Calculated properties

FeNiB (Pnma), Ga substituting for B, 12.5% Ga
functional: DFT-r2SCAN
density of states within about 0.4 eV of the Fermi energy: 0.453 states/eV per atom
spin polarisation near the Fermi level: -51.34 %
net spin magnetization integrated over the cell: 21.27 μB
largest local spin magnetic moment μ_spin: 2.684 μB

intermetallic TiAl3 (I4/mmm)
functional: DFT-HSE06
density of states within about 0.4 eV of the Fermi energy: 0.284 states/eV per atom

Sc5C (R-3m)
functional: TM
density of states within about 0.4 eV of the Fermi energy: 1.295 states/eV per atom

Zr6AlTe2 (zirconium aluminum telluride) (P31m), P-on-Te substitution (PTe), substituted fraction x = 1/6
functional: DFT-r2SCAN
density of states within about 0.4 eV of the Fermi energy: 0.646 states/eV per atom

La2Rh3AuGa4 (P-4m2), neutral O interstitial, 30-atom cell
functional: DFT-HSE06
density of states within about 0.4 eV of the Fermi energy: 0.508 states/eV per atom

AuCu2GaTe4 (gold copper gallium telluride) (Amm2)
functional: r2SCAN+SOC
density of states within about 0.4 eV of the Fermi energy: 0.425 states/eV per atom

Sc2InSe (scandium indium selenide) (R-3m)
functional: MS-B86bl
density of states within about 0.4 eV of the Fermi energy: 0.476 states/eV per atom

Pt5Zn2Al (Pbam)
functional: DFT-r2SCAN
density of states within about 0.4 eV of the Fermi energy: 0.355 states/eV per atom

intermetallic Pt2PdNi4 (R3m), Al-on-Ni substitution (AlNi) (next to 9 Ni and 3 Pd), doped with 6.25% aluminum
functional: r2SCAN+rVV10
density of states within about 0.4 eV of the Fermi energy: 0.812 states/eV per atom
spin polarisation near the Fermi level: -54.63 %
net spin magnetization integrated over the cell: 14.35 μB
largest local spin magnetic moment μ_spin: 1.062 μB

intermetallic Co3Ag3Cu (R3m), Au-on-Ag substitution (AuAg) (site 2 of 3), doped with 8.33% gold
functional: SOGGA11
density of states within about 0.4 eV of the Fermi energy: 0.853 states/eV per atom
spin polarisation near the Fermi level: -58.80 %
net spin magnetization integrated over the cell: 19.63 μB
largest local spin magnetic moment μ_spin: 1.682 μB

SrRhNiGa2 (I-4m2), Pt substituting for Rh, 1 in 5
functional: DFT-r2SCAN
density of states within about 0.4 eV of the Fermi energy: 0.425 states/eV per atom

intermetallic Ti3Ir2RhIn3 (P-62m)
functional: DFT-r2SCAN
remark: doubtful: the average over energy may be far from the value at the Fermi level itself, and can even change the other way
density of states within about 0.4 eV of the Fermi energy: 0.503 states/eV per atom

VFe4S4 (vanadium iron sulfide) (I4/m)
functional: DFT-PBEsol
density of states within about 0.4 eV of the Fermi energy: 0.848 states/eV per atom
spin polarisation near the Fermi level: -7.72 %
largest local spin magnetic moment μ_spin: 0.897 μB
alloy formation enthalpy from the I4/m parent compounds V5S4 and Fe5S4: 37.98 meV per atom

intermetallic MnReAl (I4mm)
functional: DFT-PBEsol
remark: doubtful: it relaxed to a cell whose proportions differ from the given one's by over 8%
density of states within about 0.4 eV of the Fermi energy: 0.575 states/eV per atom
alloy formation enthalpy from the I4/mmm parent compounds Mn2Al and Re2Al: 2.14 meV per atom

Nb8Fe2PdSb4 (niobium iron palladium antimonide) (C2)
functional: rev-vdW-DF2
density of states within about 0.4 eV of the Fermi energy: 0.801 states/eV per atom

ZrTaIr2 (P4/mmm), Co substituting for Ir, 1 in 16
functional: DFT-PBEsol
density of states within about 0.4 eV of the Fermi energy: 0.751 states/eV per atom